Simulation summary

With PET-OMat-S (machine-learned potential), we obtain for the (110) face of SeSn (I4/mmm) (film 6.0 angstroms in thickness) a specific surface energy of 0.08 J/m². With r²SCAN, we obtain for the (11-20) surface of Ag3Al (R-3m) (4.3 Å film) a specific surface energy of 1.11 J/m². Calculations on the (10-10) face of As2Ti6Zn (P-62m) (film 17.8 angstroms in thickness) with r²SCAN+D3(BJ) yield a specific surface energy of 2.47 J/m². With PBEsol, we obtain for the (100) face of NbP4Ta3 (Imm2) (film 4.9 angstroms in thickness) a specific surface energy of 2.65 J/m². With PBEsol, we obtain for the (11-20) face of AsLaSSr (R3m) (film 4.3 angstroms in thickness) a specific surface energy of 0.83 J/m². Calculations on the (001) face of Ir6Mg5Ti (Immm) (film 6.5 angstroms in thickness) with r²SCAN yield a specific surface energy of 1.92 J/m². Calculations on the (100) face of InScSr (P4/nmm) (film 9.8 angstroms in thickness) with rMS-RPBEl (remark: doubtful: it includes the strain energy of another functional's geometry) yield a specific surface energy of 0.83 J/m². Calculations on the (110) face of Cu2PdSc8 (C2/m) (film 8.9 angstroms in thickness) with r²SCAN yield a specific surface energy of 1.54 J/m².